Calculated properties

[PBE+D3(BJ)] VLuS₆ in Pm: DOS within ~0.2 eV of E_F = 0.287 states/eV per atom
[GGA-PBEsol] ordered Hf₀.₅Ti₀.₅Si in Pmc2₁, (010)-oriented surface, 5.1 Å thick: DOS within ~0.2 eV of E_F = 1.083 states/eV per atom
[vdW-DF-cx] LaAuAl3 in I4mm, (100) surface, 4.4 Å film: DOS within ~0.2 eV of E_F = 0.598 states/eV per atom
[LDA] hafnium(IV) telluride in P3̄m1, isolated sheet, 1L: DOS within ~0.2 eV of E_F = 0.301 states/eV per atom